Calculated properties

Mg3In12Sn intermetallic (P4/mmm, #123) was studied in DFT (r2SCAN), where its unscreened plasma energy of free electrons equals 7.16 eV, its least unscreened plasma energy over polarisations equals 6.70 eV, its lowest plasmon equals 11.38 eV, its plasmonic quality −ε1/ε2 at 633 nm equals 2.9, its sunlight absorbed by an opaque piece equals 10 % and its daylight through a 10 nm film equals 14 %. KGdTeSe (R3m) was studied in r2SCAN+rVV10, where its Curie Weiss temperature equals -8.4 K. Within r2SCAN+rVV10, the sodium praseodymium actinium telluride Na3PrAc2Te6 (C2/m, #12) (remark: 4f levels left out) is found to have an energy above hull of 4 meV/atom, a density of 5.60 g/cm³ and a formation energy with spin-orbit coupling of -1.603 eV/atom. cubic ytterbium dihydride was studied in DFT (r2SCAN), where its colour CIELAB (L*) equals 36, its colour CIELAB (a*) equals 32, its colour CIELAB (b*) equals -2 and its colour CIELAB (C*) equals 32.